First-principles data

Within PET-MAD-S 1.6 (machine-learned potential), cubic GaRh7 (No. 225) (+1.6% uniaxial strain along [001]) is found to have an elastic strain energy of 2.452 meV/atom and a uniaxial normal stress (compression negative) of 3.622 GPa.
Within DFT (r2SCAN), Li5PS (P4/mmm) (-0.8% uniaxial strain along [001]) is found to have an elastic strain energy of 0.178 meV/atom and a uniaxial normal stress (compression negative) of -0.503 GPa.